First-principles data

Q: What does DD-PBE0 on HSE06 geometries give for the (H$_{i}$–Mn$_{Ga}$) defect complex in hexagonal GaN (charge 0, spin 5/2, about C3v symmetry, nucleus: Ga with 4 N at 1.93 to 1.95 Å, 3.85 Å from the atom with the most spin, mean of 3 alike)?
A: The ⁶⁹Ga quadrupolar coupling constant C$_Q$ is 11.4 MHz and the N↑ − N↓ in the atom's Voronoi cell is 0.000 electrons.